First-principles data

gas-phase reaction SiCl(CH3)3 + cyclo[NHSiH2NHSiH2] → Si(CH3)3(NHSiH2NHSiH2Cl), second reactant: a molecular model of a silazane ring of two Si; surface modeled: silicon nitride / PW6B95-D3(BJ)//ωB97X-D3(BJ) (remark: not checked against measurements; a structure keeps a stray imaginary mode) / activation enthalpy at 298 K (from separated reactants, singlet path): 81.9 kJ/mol
gas-phase reaction B(OtBu)3 + H2O → B(OH)(OtBu)2 + tBuOH / PBE0-D3(BJ) (remark: not checked against measurements; the barrier from the reactants' complex may be much higher) / activation enthalpy at 298 K (one step, from separated reactants): 88.8 kJ/mol / activation entropy at 298 K and 1 bar (one step, from separated reactants): -156 J/(mol K)
gas-phase reaction Sn(iBu)Cl3 → SnHCl3 + Me2C=CH2 / r2SCAN-D4//PBE0-D3(BJ) (remark: not checked against measurements) / activation enthalpy at 298 K (one step): 240.4 kJ/mol
gas-phase reaction Si(CH3)2(N(CH3)2)2 + cyclo[CH2SiH2CH2SiH2] → Si(CH3)2(N(CH3)2)(CH2SiH2CH2SiH2N(CH3)2), second reactant: a molecular model of a carbosilane ring of two Si; surface modeled: a low-k organosilicate / PW6B95-D3(BJ)//ωB97X-D3(BJ) (remark: not checked against measurements) / activation enthalpy at 298 K (from separated reactants, singlet path): 139.3 kJ/mol
gas-phase silylation Cu(acac)2 + Si2H6 → Cu(SiH3)(acac) + SiH3OC(CH3)(CHC(CH3)(O)), acac: acetylacetonate / r2SCAN-D4//ωB97X-D3(BJ) (remark: not checked against measurements) / activation enthalpy at 298 K (from separated reactants, doublet path): 107.2 kJ/mol
gas-phase reaction Ga(OMe)3 + H2S → Ga(OMe)2(SH) + MeOH / CCSD(T)//PBE0-D3(BJ) (remark: not checked against measurements; the reactants first form a complex; the barrier from the reactants' complex may be much higher) / activation enthalpy at 298 K (one step, from separated reactants): -17.5 kJ/mol
vapor-phase ligand metathesis of HfCl₄ with SiH(CH₃)₃ giving HfHCl₃ and SiCl(CH₃)₃ / CCSD(T)//ωB97X-D3(BJ) (remark: not checked against measurements; its basis overbinds saddles with such heavy atoms, so the barrier is probably too low) / activation enthalpy at 298 K (from separated reactants, singlet path): 96.6 kJ/mol
abstraction SiH₄(g) + O(g) → SiH₃(g) + OH(g) / r2SCAN-D4//ωB97X-D3(BJ) (remark: the same calculation in ωB97M-V missed its lab check on activation energies; a structure keeps a stray imaginary mode) / activation enthalpy at 298 K (from separated reactants, triplet path): -26.4 kJ/mol
the gas-phase reaction SnH3(iBu) → SnH4 + Me2C=CH2 / ωB97M-V//PBE0-D3(BJ) (remark: not checked against measurements) / activation enthalpy at 298 K (one step): 310.0 kJ/mol / Gibbs energy of activation at 298 K and 1 bar (one step): 314 kJ/mol / Gibbs energy of activation at 500 K and 1 bar (one step): 315 kJ/mol / Gibbs energy of activation at 700 K and 1 bar (one step): 316 kJ/mol
gas-phase reaction Se(SiMe3)2 + NH3 → Se(SiMe3)(NH2) + SiHMe3 / ωB97M(2)//PBE0-D3(BJ) (remark: not checked against measurements; a lower saddle may have been missed; the barrier from the reactants' complex may be much higher) / activation enthalpy at 298 K (one step, from separated reactants): 401.2 kJ/mol
gas-phase addition reaction of MoOF₄ with NH₃ giving Mo(NH₂)(OH)F₄ / ωB97M-V//ωB97X-D3(BJ) (ωB97X-V for some structures) (remark: not checked against measurements) / activation enthalpy at 298 K (from separated reactants, singlet path): 147.8 kJ/mol
the gas-phase protolysis TaF5 + CH3OH → Ta(CH3O)F4 + HF / r2SCAN-D4//ωB97X-D3(BJ) (remark: the same calculation in ωB97M-V missed its lab check on activation energies; the saddle lies below the separated products) / activation enthalpy at 298 K (from separated reactants, singlet path): -17.2 kJ/mol
gas-phase reaction BH2(OiPr) → BH3 + Me2CO / r2SCAN-D4//PBE0-D3(BJ) (remark: not checked against measurements; the saddle lies below the separated products) / activation enthalpy at 298 K (one step): 172.5 kJ/mol
gas-phase reaction Zn(OiPr)2 + NH3 → Zn(NH2)(OiPr) + iPrOH / CCSD(T)//PBE0-D3(BJ) (remark: not checked against measurements; the saddle lies below the separated products; the reactants first form a complex; the barrier from the reactants' complex may be much higher) / activation enthalpy at 298 K (one step, from separated reactants): -7.5 kJ/mol
gas-phase protolysis Si(CH3)3(N(CH3)2) + CH3OH → Si(CH3)3(OCH3) + HN(CH3)2 / r2SCAN-D4//ωB97X-D3(BJ) (remark: the same calculation in ωB97M-V missed its lab check on activation energies) / activation enthalpy at 298 K (from separated reactants, singlet path): 62.0 kJ/mol
vapor-phase ligand metathesis of Nb(CH₃)₃Cl₂ with AlH₃ giving NbH(CH₃)₂Cl₂ and AlH₂(CH₃) / PW6B95-D3(BJ)//ωB97X-D3(BJ) (remark: not checked against measurements; the saddle lies below the separated products) / activation enthalpy at 298 K (from separated reactants, singlet path): -65.3 kJ/mol
gas-phase reaction CH3CHNH → CH3CN + H2 / ωB97M-V//PBE0-D3(BJ) (remark: this method missed its lab check on main-group barriers) / activation enthalpy at 298 K (one step): 388.0 kJ/mol
the gas-phase reaction CH3C(O)OH + SiF(OSiH3)3 → HF + Si(OSiH3)3(OC(O)(CH3)), second reactant: a molecular model of a fluoride; surface modeled: silica / ωB97M-V//ωB97X-D3(BJ) (remark: not checked against measurements) / activation enthalpy at 298 K (from separated reactants, singlet path): 44.2 kJ/mol
gas-phase reaction Ir(EtCp)(C2H4)2 + NH3 → Ir(NH2)(C2H4)2 + EtCpH / ωB97M-V//PBE0-D3(BJ) in PySCF (remark: not checked against measurements; the saddle lies below the separated products; the barrier from the reactants' complex may be much higher) / activation enthalpy at 298 K (one step, from separated reactants): 164.0 kJ/mol
the gas-phase reaction SiCl3(CH2CH2CH3) + Si(O)(OSiH3)3 → SiCl3(CHCH2CH3) + Si(OH)(OSiH3)3, second reactant: a molecular model of a non-bridging oxygen, which is an Si-O radical; surface modeled: silica / ωB97M-V//ωB97X-D3(BJ) (remark: not checked against measurements) / activation enthalpy at 298 K (from separated reactants, doublet path): -22.4 kJ/mol
the gas-phase reaction S(NEt2)2 → SH(NEt2) + EtN=CHMe / PBE0-D3(BJ) (remark: not checked against measurements) / activation enthalpy at 298 K (one step): 201.1 kJ/mol / activation entropy at 298 K and 1 bar (one step): -2 J/(mol K)
gas-phase reaction AlH2(CH3CH(CH3)O) → AlH2(CH3) + CH3CHO / RPBE//PBE0-D3(BJ) (remark: the same calculation in ωB97M-V missed its lab check on main-group barriers) / activation enthalpy at 298 K (one step): 134.1 kJ/mol
vapor-phase ligand metathesis of AlF₃ with SiH₂I₂ giving AlF₂I and SiH₂FI / PBE0-D3(BJ)//ωB97X-D3(BJ) (remark: not checked against measurements) / activation enthalpy at 298 K (from separated reactants, singlet path): -11.6 kJ/mol
reaction Pt(CH₂CHCH₂)₂(g) + SiH₄(g) → Pt(CH₂CHCH₂)(SiH₃)(g) + CH₃CHCH₂(g) / ωB97M-V//ωB97X-D3(BJ) (remark: not checked against measurements; the saddle lies below the separated products; part of the path wasn't followed, so the barrier may be higher) / activation enthalpy at 298 K (from separated reactants, singlet path): 40.6 kJ/mol